Within TASK, N-for-O substitution near the interface of a-SiO<sub>2</sub> capping a-InGaZnO<sub>4</sub> (model 2) (1.5 Å into the amorphous InGaZnO4 from interface 1) (remark: one site in one model; a metastable level in HSE06; the glass itself may hold the carrier; the same calculation in HSE06 missed its lab check) is found to have an ε(+2/+1) − E<sub>VBM</sub>, a-InGaZnO<sub>4</sub> of 0.15 eV. near-interfacial V_O defect with one S atom added, a-Al<sub>2</sub>O<sub>3</sub> on a-InGaZnO<sub>4</sub> (5.1 Å into the amorphous Al2O3 from interface 1) was studied in TASK (remark: one site in one model; one charge is only metastable; the same calculation in HSE06 missed its lab check), where its ε(+3/+2) − E<sub>VBM</sub>, a-InGaZnO<sub>4</sub> equals -0.54 eV.